{"compound": "Sc2HfPd3Ge3", "space_group": "Amm2", "system": "(010) surface, 17.4 Å film", "method": "DFT-r2SCAN", "electronic density of states near the Fermi level (within about 0.2 eV) [states/eV per atom]": 0.528}
{"compound": "LaAgAl4Ge2", "space_group": "R-3m", "system": "(10-10) surface, 4.9 Å film", "method": "DFT-r2SCAN", "electronic density of states near the Fermi level (within about 0.2 eV) [states/eV per atom]": 0.582}
{"compound": "tetragonal Ta-In compound Ta₃In", "space_group": "P4/mmm", "method": "BLYP", "electronic density of states near the Fermi level (within about 0.2 eV) [states/eV per atom]": 0.585, "avg. Fermi velocity vF [10⁵ m/s]": 3.449}
{"compound": "(101̄0) trigonal Ru-Co-Cu compound RuCoCu surface", "space_group": "P3̄m1", "system": "4.5 Å film", "method": "DFT-PBEsol", "electronic density of states near the Fermi level (within about 0.2 eV) [states/eV per atom]": 1.204, "spin polarization near the Fermi level [%]": -5.64, "largest single-site spin moment (m_max) [μB]": 1.590}
{"compound": "tetragonal yttrium neptunium antimonide YNpSb₂", "space_group": "P4/mmm", "method": "MS1", "electronic density of states near the Fermi level (within about 0.2 eV) [states/eV per atom]": 1.116, "avg. Fermi velocity vF [10⁵ m/s]": 1.191, "spin polarization near the Fermi level [%]": 88.17, "largest single-site spin moment (m_max) [μB]": 3.744}
{"compound": "MgNd2Ni2", "space_group": "P4/mbm", "system": "(100) surface, 3.7 Å film", "method": "DFT-r2SCAN", "electronic density of states near the Fermi level (within about 0.2 eV) [states/eV per atom]": 1.317, "spin polarization near the Fermi level [%]": 52.73}
{"compound": "TiSiGe", "space_group": "Fdd2", "system": "(010) surface, 6.5 Å film", "method": "WC", "electronic density of states near the Fermi level (within about 0.2 eV) [states/eV per atom]": 1.023}
{"compound": "(101) tetragonal Zr-Ru-Rh compound Zr₄RuRh surface", "space_group": "P4/mmm", "system": "9.4 Å film", "method": "r2SCAN+SOC", "electronic density of states near the Fermi level (within about 0.2 eV) [states/eV per atom]": 0.799}
{"compound": "(100) tetragonal barium arsenide Ba₂As surface", "space_group": "I4/mmm", "system": "12.3 Å film", "method": "DFT-HSE06", "electronic density of states near the Fermi level (within about 0.2 eV) [states/eV per atom]": 0.602}
{"compound": "(110) tetragonal Rh-Co compound RhCo₃ surface", "space_group": "P4/mmm", "system": "3.6 Å film", "method": "PBEsol+SOC", "electronic density of states near the Fermi level (within about 0.2 eV) [states/eV per atom]": 1.409, "largest single-site spin moment (m_max) [μB]": 1.830, "maximum absolute site-resolved orbital moment m_orb [μB]": 0.094}
{"compound": "KMnSb", "space_group": "P4/nmm", "system": "(100) surface, 4.5 Å film", "method": "DFT-r2SCAN", "remark": "not the ground state", "electronic density of states near the Fermi level (within about 0.2 eV) [states/eV per atom]": 0.583, "spin polarization near the Fermi level [%]": -14.03, "largest single-site spin moment (m_max) [μB]": 3.956}
{"compound": "tetragonal PS₂Sc₄Si", "space_group": "I4̄m2", "method": "r2SCAN+rVV10", "electronic density of states near the Fermi level (within about 0.2 eV) [states/eV per atom]": 0.231}
{"compound": "FeSi₂ (iron disilicide)", "system": "slab model of the (110) surface, about 8 Å thick, with Mn for the outermost Fe", "method": "DFT-PBEsol", "remark": "doubtful", "electronic density of states near the Fermi level (within about 0.2 eV) [states/eV per atom]": 0.732, "spin polarization near the Fermi level [%]": 3.26, "largest single-site spin moment (m_max) [μB]": 2.395}
{"compound": "Ti4Fe", "space_group": "I4/m", "system": "(100) surface, 14.1 Å film", "method": "OFR2", "electronic density of states near the Fermi level (within about 0.2 eV) [states/eV per atom]": 1.172}
{"compound": "(112̄0) rhombohedral Co-Pd-Ni compound CoPdNi₂ surface", "space_group": "R3m", "system": "3.8 Å film", "method": "DFT-HSE06", "remark": "doubtful: the run may have ended in a false, metastable or unconverged electronic or spin state", "electronic density of states near the Fermi level (within about 0.2 eV) [states/eV per atom]": 0.244, "spin polarization near the Fermi level [%]": 11.28, "largest single-site spin moment (m_max) [μB]": 2.271}
{"compound": "(100) monoclinic Ag-Ga-Al compound Ag₂GaAl₆ surface", "space_group": "C2/m", "system": "16.9 Å film", "method": "DFT-PBEsol", "electronic density of states near the Fermi level (within about 0.2 eV) [states/eV per atom]": 0.450}
{"compound": "trigonal C₂CrMo₃N₂", "space_group": "P3m1", "method": "DFT-r2SCAN", "electronic density of states near the Fermi level (within about 0.2 eV) [states/eV per atom]": 0.359}
{"compound": "(101) tetragonal barium iron silicide BaFe₂Si₂ surface", "space_group": "I4/mmm", "system": "3.8 Å film", "method": "DFT (LDA)", "electronic density of states near the Fermi level (within about 0.2 eV) [states/eV per atom]": 1.283, "largest single-site spin moment (m_max) [μB]": 1.936}
{"compound": "(101) tetragonal La-Pd-Ga compound La₂PdGa₁₀ surface", "space_group": "I4/mmm", "system": "8.6 Å film", "method": "DFT-PBEsol", "electronic density of states near the Fermi level (within about 0.2 eV) [states/eV per atom]": 0.404}
{"compound": "(111) cubic nickel arsenide Ni₂As surface", "space_group": "Fm3̄m", "system": "9.3 Å film", "method": "r2SCAN+rVV10", "electronic density of states near the Fermi level (within about 0.2 eV) [states/eV per atom]": 0.763}
{"compound": "VIr3", "space_group": "P63/mmc", "system": "(0001) surface, 6.5 Å film", "method": "BLYP", "electronic density of states near the Fermi level (within about 0.2 eV) [states/eV per atom]": 1.073}
{"compound": "hexagonal Cr-Ir compound CrIr", "space_group": "P6̄m2", "method": "DFT-PBEsol", "electronic density of states near the Fermi level (within about 0.2 eV) [states/eV per atom]": 0.877, "avg. Fermi velocity vF [10⁵ m/s]": 4.137}
{"compound": "trigonal Ni-Cu-Ga compound Ni₃Cu₂Ga", "space_group": "P3̄m1", "method": "DFT-r2SCAN", "electronic density of states near the Fermi level (within about 0.2 eV) [states/eV per atom]": 0.469}
{"compound": "CaYPd4Al2", "space_group": "P-6m2", "system": "(11-20) surface, 6.5 Å film", "method": "HSE12s", "electronic density of states near the Fermi level (within about 0.2 eV) [states/eV per atom]": 0.457}